At the r2SCAN+rVV10 level, Be2 F6 Hg1 in #15 shows a formation energy of -2.85 eV per atom.
According to DFT-r2SCAN, InTiO2(AsO4) in P-1 has a formation energy of -2.10 eV per atom.
According to DFT-r2SCAN, As2 Ir1 La1 Zn1 in #129 has a formation energy of -0.84 eV per atom.
At the DFT-r2SCAN level, Cu3 O19 Ta7 in #176 shows a formation energy of -2.67 eV per atom.